Computed values

r2SCAN-D4//ωB97X-D3(BJ) run on the gas-phase dissociative ionization e⁻ + Ni(CO)3(NCMe) → Ni(CO)2(NCMe)⁺ (rearranged) + CO + 2 e⁻, NCMe: acetonitrile (remark: not checked against measurements; the double hybrid and the other functionals disagree) finished: thermochemical threshold energy at 0 K = 8.47 eV
PBE0-D3(BJ)//ωB97X-D3(BJ) run on gas-phase dissociative electron attachment e⁻ + AsMe2(NHtBu) → AsMe(NHtBu) + CH3⁻ (remark: not checked against measurements) finished: thermochemical threshold energy at 0 K = 2.61 eV
PBE0-D3(BJ)//ωB97X-D3(BJ) run on gas-phase dissociative electron attachment e⁻ + MnCp(CO)2(N2) → MnCp(CO)2⁻ + N2 (remark: not checked against measurements; the double hybrid and the other functionals disagree) finished: thermochemical threshold energy at 0 K = -0.43 eV
ωB97M-V//ωB97X-D3(BJ) run on gas-phase dissociative electron attachment e⁻ + NbCl5(NCMe) → NbCl4(NCMe)⁻ (rearranged) + Cl, NCMe: acetonitrile (remark: not checked against measurements; a ground state's spin is unsure) finished: thermochemical threshold energy at 0 K = 0.28 eV
ωB97M-V//ωB97X-D3(BJ) run on the gas-phase dissociative electron attachment e⁻ + MnCp(CO)(OH2) → MnCp(OH2)⁻ (as loosely held pieces) + CO (remark: not checked against measurements; a ground state's spin is unsure) finished: thermochemical threshold energy at 0 K = -0.14 eV
CCSD(T)//ωB97X-D3(BJ) run on gas-phase dissociative ionization e⁻ + Te(NMe2)2 → Te(NMe2) + NMe2⁺ (rearranged) + 2 e⁻ (remark: not checked against measurements) finished: thermochemical threshold energy at 0 K = 7.59 eV
B2GP-PLYP-D3(BJ)//ωB97X-D3(BJ) run on gas-phase dissociative ionization SiCl3(hfac) + e⁻ → SiCl3 + hfac⁺ (rearranged) + 2 e⁻, hfac: hexafluoroacetylacetonato (remark: not checked against measurements) finished: thermochemical threshold energy at 0 K = 14.33 eV
PBE0-D3(BJ)//ωB97X-D3(BJ) run on gas-phase dissociative ionization e⁻ + Ti(CH2tBu)Cl3 → TiCl3 + CH2tBu⁺ (rearranged) + 2 e⁻ (remark: not checked against measurements) finished: thermochemical threshold energy at 0 K = 8.50 eV
CCSD(T)//ωB97X-D3(BJ) run on gas-phase dissociative electron attachment e⁻ + GaMe(NEt2) → Ga(NEt2) + CH3⁻ (remark: not checked against measurements) finished: thermochemical threshold energy at 0 K = 1.03 eV
ωB97M-V//ωB97X-D3(BJ) run on gas-phase dissociative ionization e⁻ + TeMe(OSiMe3) → Te(OSiMe3) + CH3⁺ + 2 e⁻ (remark: not checked against measurements) finished: thermochemical threshold energy at 0 K = 11.96 eV
CCSD(T)//ωB97X-D3(BJ) run on gas-phase ion-pair formation e⁻ + CoCp(PH3) → CoCp⁻ + PH3⁺ + e⁻ (remark: not checked against measurements; some of this molecule's thresholds have a large triples correction; a structure keeps a stray imaginary mode) finished: thermochemical threshold energy at 0 K = 10.62 eV
CCSD(T)//ωB97X-D3(BJ) run on gas-phase dissociative ionization e⁻ + PMe2(NHtBu) → PMe(NHtBu)⁺ + CH3 + 2 e⁻ (remark: not checked against measurements) finished: thermochemical threshold energy at 0 K = 9.09 eV
PBE0-D3(BJ)//ωB97X-D3(BJ) run on gas-phase dissociative electron attachment e⁻ + Sn(hmds)(OH) → Sn(OH) + hmds⁻, hmds: bis(trimethylsilyl)amido (remark: not checked against measurements) finished: thermochemical threshold energy at 0 K = 0.98 eV
CCSD(T)//ωB97X-D3(BJ) run on gas-phase dissociative electron attachment e⁻ + SbMe2(tBu) → SbMe2 + tBu⁻ (remark: not checked against measurements) finished: thermochemical threshold energy at 0 K = 2.23 eV
PBE0-D3(BJ)//ωB97X-D3(BJ) run on gas-phase dissociative electron attachment e⁻ + YH(NEtMe)2 → Y(NEtMe)2 + H⁻ (remark: not checked against measurements) finished: thermochemical threshold energy at 0 K = 2.34 eV
r2SCAN-D4//ωB97X-D3(BJ) run on the gas-phase dissociative ionization e⁻ + SbCl2(OtBu) → SbCl2⁺ + OtBu + 2 e⁻ (remark: not checked against measurements) finished: thermochemical threshold energy at 0 K = 11.28 eV